At the r2SCAN+rVV10 level, C10H9ClN4S (No. 2) shows a formation energy of 0.03 eV/atom.

At the r2SCAN level, Hf4Ir3Cu (No. 25) shows a formation energy of -0.82 eV/atom.

At the r2SCAN level, CaCuSi (No. 44) shows a formation energy of -0.43 eV/atom.

At the r2SCAN level, Ba2MgAu3In4 (No. 115) shows a formation energy of -0.59 eV/atom.